First-principles data

gas-phase dissociative ionization e⁻ + SeCl(OMe) → Se(OMe) + Cl⁺ + 2 e⁻; CCSD(T)//ωB97X-D3(BJ) (remark: not checked against measurements); thermochemical threshold Eth(0 K) 15.52 eV
gaseous PH2(SH), name: (sulfanyl)phosphine; ωB97X-D3(BJ); stockholder (Hirshfeld) charge on P 0.05 e; Hirshfeld partial charge of each terminal H ligand at the P center 0.00 e; q_Hirshfeld(SH) -0.05 e
monoclinic Hf0.5Zr0.5O2 (P21/c), εxx = εyy = +3% referred to the polar phase's (011) plane, this phase's own lowest-energy orientation, one SQS realization, Hf16Zr16O64; r2SCAN+rVV10 (remark: not checked against measurements); smallest pseudocubic lattice constant 4.915 Å; median of the three pseudocubic lattice parameters 5.056 Å; maximum pseudocubic lattice parameter 5.408 Å
Ga-doped, O-deficient anatase TiO2 (4 Ga_Ti + 2 V_O in 8 f.u.), most stable configuration found, fully relaxed cell, P1 symmetry, ideal anatase axes with a ≤ b; PBEsol (remark: the same calculation in r2SCAN+rVV10 missed its lab check; the anatase cell is probably only metastable; the anatase cell is partly reconstructed); soft-mode frequency along the a axis 241 cm⁻¹; soft-mode wavenumber along b 190 cm⁻¹; soft TO mode frequency for E ∥ c 364 cm⁻¹; a-axis soft-mode contribution normalized to the a-axis ionic dielectric constant 0.11; b-axis soft-mode contribution normalized to the b-axis ionic dielectric constant 0.12; soft-mode fraction of the ionic dielectric constant along c 0.13
H interstitial near the SiO2–Si(111) interface, 9.0 Å into the Si from interface 2, bonded to 2 Si at charge +1, bonded to 1 Si at charge -1; r2SCAN (remark: one site in one model; shallow levels aren't counted); equilibrium trap charge state with EF at Ev of Si 1 e; stable charge state at the Si CBM -1 e
supported Cu_3 cluster on bare AlN(10-10), non-reacted adsorption configuration; PBEsol (remark: the same calculation in r2SCAN+rVV10 missed its lab check; the heaped form may be barely stable, or a saddle); energy of the heaped or upright form less the flat-lying form 1.14 eV
unpassivated NiO(100) surface, reaction Ni* + TiF4(g) → [1 Ti in Ni's place, with 2 F adsorbed]* + NiF2(g) at a top Ni atom (originally bonded to 5 O), 1.38 nm² supercell; r2SCAN+rVV10 (remark: not checked against measurements); energy change of the conversion reaction 1.85 eV
CaCu2Sn2 in C2/m, relaxed using the r2SCAN functional, b the shortest axis and a the longest; r2SCAN+SOC + Boltzmann transport with a constant mean free path (remark: the same calculation in r2SCAN missed its lab check); apparent Hall density at T = 295 K based on the magnitude of the average RH 2.80 ×10²² cm⁻³; Hall mobility per nm of mean free path at 295 K 1.46 cm² V⁻¹ s⁻¹
amorphous In-Zn oxide (In:Zn = 1:1), O atom (bonded to 2 In and 2 Zn at 1.97 to 2.40 Å), defect-free, quenched sample 2; r2SCAN with semicore states (remark: such values missed their lab check; a learned potential made the glass); ¹⁷O quadrupole coupling C_Q (eQV_zz/h) 3.69 MHz
Pt2Si in I4/mmm, randomly placed Pt atoms on Si sites, 6.1 per 100 lattice sites, or 18% of the Si sites; PBEsol (remark: even the perfect host changes shape in PBEsol, so it may not keep this structure; a cell changed shape, which a film might not allow); rms displacement u_rms of atoms from their lattice sites 0.20 Å; largest principal strain against the perfect crystal at equal volume (in any cell, uncertain by up to 2 points) 4.8 %
amorphous In-Ga-Zn-O (In:Ga:Zn = 1:3:2), Ga atom (bonded to 4 O; 3.21 Å from the defect) at interstitial H (charge +1; as a hydroxyl; nearest metals Ga at 2.4 Å, Zn at 2.5 Å, Ga at 2.9 Å, In at 3.0 Å and In at 3.0 Å); HSE06 on r2SCAN geometries (remark: such values missed their lab check; a learned potential made the glass); ⁷¹Ga quadrupolar coupling constant C_Q 9.9 MHz
3R-MoS2 in R3m, interstitial Fe; r2SCAN+rVV10 (remark: a lower state may be missing); no. of unpaired e⁻ (charge +2) 4; no. of unpaired e⁻ (charge +1) 3; no. of unpaired e⁻ (charge 0) 2; no. of unpaired e⁻ (charge -1) 1; no. of unpaired e⁻ (charge -2) 0.0; μ_Fe in the PAW sphere at defect charge state q = +2 3.28 μ_B
amorphous Si2N2O (1.7 NH2/nm², 3.4 OH/nm², 3.4 NH/nm²), reaction N-H* + MoCl5 → N-MoCl4* + HCl, surface cell area 1.18 nm²; HSE06-D3(BJ)//r2SCAN+rVV10 (remark: not checked against measurements; its edge-sharing tetrahedra may be unusually reactive; one patch of a glass that a learned potential made; the adsorbed by-product has given its proton to another atom; the slab has a lower form); ΔE_rxn (separated reactants → adsorbed products) -1.57 eV; desorption energy of the gaseous by-product 0.98 eV
gas-phase reaction Si(OH)2 → Si(OH) + OH; a collision-limit estimate on PBE0-D3(BJ) (remark: not checked against measurements); common logarithm of an upper bound on the high-pressure-limit rate constant in s⁻¹ at 200 °C -38.0; common logarithm of an upper bound on the high-pressure-limit rate constant in s⁻¹ at 300 °C -28.3; common logarithm of an upper bound on the high-pressure-limit rate constant in s⁻¹ at 400 °C -21.4
the product complex of the gas-phase ligand exchange MoF6 + AlH(CH3)2 → MoHF5 + Al(CH3)2F, singlet; ωB97M-V//ωB97X-D3(BJ) (remark: not checked against measurements); ΔH(298 K) relative to separated reactants -224.1 kJ/mol
HI* → H* + I* on N/Ti-terminated TiN(100); optB88-vdW//rev-vdW-DF2 (remark: not checked against measurements); reaction energy at infinite separation of the adsorbed species -1.35 eV
the gas-phase reaction PdCp(allyl) + HF → PdCpF + propene; PBE0-D3(BJ); size of the imaginary frequency along the reaction coordinate at the transition state 978 cm⁻¹; d(F-H) of the breaking bond in the transition state 1.140 Å; d(Pd-C) of the breaking bond in the transition state 3.308 Å; forming C-H bond length in the transition state 1.399 Å; forming Pd-F bond length in the transition state 2.107 Å
first-order saddle point on the gas-phase potential energy surface for SiCl3(CH2CH2CH3) + cyclo[OSiH2OSiH2OSiH2OSiH2] → SiCl2(CH2CH2CH3)(OSiH2OSiH2OSiH2OSiH2Cl), singlet path; second reactant: a molecular model of a siloxane ring of four Si; surface modeled: silica; ωB97X-D3(BJ); length of the developing silicon–chlorine bond 2.35 Å; Mayer bond order of the developing silicon–chlorine bond 0.65
Si44N62H26 model of a-SiN:H with 20% hydrogen content, reaction Si-N + H2O → Si-OH + H-N of one molecule with one Si-N bond, at one 1.79 Å bond picked for a low transition state and for a low product, with the attacked Si bonded to 1 H and 3 N, and the leaving N to 1 H and 2 Si at angles of 109° and 136° to the bond; PBE0-D3(BJ) on r2SCAN+rVV10 geometries (remark: the glass is a bond-switching model); theoretical band gap at Γ of the host cell before the molecule is added 6.19 eV; theoretical Γ-point band gap of the supercell in the pre-reaction complex 6.06 eV; theoretical zone-center band gap of the transition-state supercell 6.09 eV; theoretical supercell band gap at Γ in the product state 6.02 eV
hexagonal La2O3, complex of hydrogen at an interstitial site and hydrogen at an interstitial site, lowest-energy configuration for each charge state; HSE06 (remark: not checked against measurements); lowest diagonal component of the elastic dipole tensor in its principal axes, for charge state +2 and a Fermi level at the valence band edge (positive if it swells the crystal) 9.7 eV; intermediate principal value of the force dipole tensor (elastic dipole, positive for dilation of the crystal) in the +2 charge state, EF at the valence band top 11.6 eV; maximum eigenvalue of the elastic dipole tensor Pij for q = +2 and EF = E_VBM (positive = expansive) 16.4 eV
breakup of the free negative ion RuO2Br⁻ into RuO2⁻ and Br fragments; ωB97M-V//ωB97X-D3(BJ) (remark: not checked against measurements; unsure, as CCSD(T) disagrees); 0 K dissociation energy 3.71 eV
a-In-Zn-O (cation ratio In:Zn = 1:3), Zn atom (bonded to 5 O; 3.75 Å from the defect) at an O vacancy holding one H (charge -1; as H on metal; the missing O was bonded to 1 In and 3 Zn; nearest metals In at 1.4 Å, Zn at 1.8 Å, Zn at 2.1 Å, Zn at 2.7 Å and Zn at 3.3 Å); LAK on r2SCAN geometries (remark: such values missed their lab check; a learned potential made the glass; it may ionize in a larger cell; metals trap two of the electrons, and in HSE06 such forms are almost never as stable as charge +1); zinc-67 quadrupolar coupling C_Q -12.3 MHz
the first transition state in the aqueous cleavage of the Ti-N bond of Ti(OH)3-NHTi(OH)3 (a cluster model of the oxidised surface of a nitride of Ti) by two HF, 3 further explicit waters, etchant at 1 mol/L, its parts already together, a path on which the metal first binds the new group; at this point: Ti-F forms and H transfer; B3LYP-D4/C-PCM; Ti–N distance to the leaving group 2.134 Å; magnitude of the imaginary wavenumber 80 cm⁻¹; r(Ti–F, forming) 3.114 Å; angle between the forming bond and the leaving-group bond 75 degrees
low-density a-InGaZnO4 (ρ = 5.24 g/cm³), O atom (bonded to 1 In, 2 Ga and 1 Zn; 3.06 Å from the defect) at an O vacancy holding one H (charge -1; as H on metal; the missing O was bonded to 1 Ga and 2 Zn; nearest metals Zn at 1.3 Å, Zn at 1.6 Å, Ga at 1.7 Å, In at 3.1 Å and Zn at 3.5 Å); r2SCAN (remark: such values missed their lab check; a learned potential made the glass; metals trap two of the electrons, and in HSE06 such forms are almost never as stable as charge +1); ¹⁷O quadrupole coupling C_Q (eQV_zz/h) 2.85 MHz; EFG asymmetry parameter η 0.07
amorphous In-Zn oxide (In:Zn = 2:1), O atom (of a hydroxyl; neighbours Zn at 2.05 Å (which has 4 O), In at 2.21 Å (6 O), Zn at 2.30 Å (5 O); H at 0.996 Å; 1.0 Å from the defect) at interstitial H (charge +1; as a hydroxyl; nearest metals Zn at 2.4 Å, In at 2.7 Å, In at 2.7 Å, Zn at 2.8 Å and In at 2.9 Å); r2SCAN (remark: such values missed their lab check; a learned potential made the glass; includes a lasting rearrangement of the glass); ¹⁷O quadrupole coupling C_Q (eQV_zz/h) -4.35 MHz; EFG asymmetry parameter η 0.54
gas-phase reaction MoOF4 + SiH3NHSiH3 → Mo(N(SiH3)2)(OH)F4, second reactant: a molecular model of an imide bridge; surface modeled: silicon nitride; ωB97X-D3(BJ); q(Mo) (Hirshfeld, reactant 1) 1.13 e; length of the reacting H–N bond in the second reactant 1.01 Å; second-reactant Mayer bond order for the H–N bond that undergoes reaction 0.91
HfO2 in the antipolar Pbca structure with a cation-site Ti doping level of 6.25%, εxx = εyy = +3% referred to the polar phase's (001) plane, this phase's own lowest-energy orientation, one SQS realization, Hf30Ti2O64; r2SCAN (remark: not checked against measurements); ΔE relative to the m-phase film 116.3 meV per formula unit
gaseous PEt, name: ethylphosphorus; binary-encounter-Bethe (BEB) theory on Hartree-Fock orbitals with an ωB97M-V threshold (remark: not checked against measurements); Maxwellian EII rate coefficient at kT_e = 2 eV 4.6e-16 m³/s; Maxwellian EII rate coefficient at kT_e = 3 eV 3e-15 m³/s; Maxwellian EII rate coefficient at kT_e = 5 eV 1.6e-14 m³/s; Maxwellian EII rate coefficient at kT_e = 10 eV 7.4e-14 m³/s
an O vacancy near the interface of amorphous Al2O3 on amorphous InGa3Zn2O8, 6.5 Å into the amorphous InGa3Zn2O8 from interface 2, at a site bonded to 1 Ga + 2 In + 1 Zn; TASK (remark: one site in one model; shallow levels aren't counted; a nearby site is lower; a lower state of another sort isn't counted; a lower structure may be missing); equilibrium charge state for EF = E_VBM of a-InGa3Zn2O8 2 e; charge state of lowest formation energy at the conduction band minimum of amorphous InGa3Zn2O8 0.00 e
NiSi (MnP-type), (110) twin boundary, Mo on Si site, areal solute density 1/0.68 nm⁻²; r2SCAN (remark: not checked against measurements; the fracture surfaces are metastable); Rice-Wang change in work of separation per solute atom, solute at its most stable site on either fracture surface (negative if embrittling) -0.27 eV; ΔW_sep (solute at its lowest-energy fracture-surface site) -0.06 J/m²; free surface segregation energy E_seg (bulk NiSi substitutional reference, solute in its lowest-energy site on either fracture surface, exothermic negative) -1.57 eV
reaction AlH(N(CH3)3)* → Al(N(CH3)3)* + H* on Al-terminated θ-CuAl2(001); RPBE//rev-vdW-DF2 (remark: this method puts whole depositions too far uphill); reaction energy at infinite separation of the adsorbed species 0.04 eV
H_O (one H on an O site) in amorphous In-Ga-Zn oxide with In:Ga:Zn = 1:4:1, q = -1, d(H–Ga) = 1.58 Å, 1.92 Å, d_min(H···O) = 2.30 Å; r2SCAN (remark: a learned potential made the glass; this method's wavenumbers just missed their lab check); largest harmonic wavenumber of the hydrogen vibrations 1828 cm⁻¹; Bader charge of H -0.42 e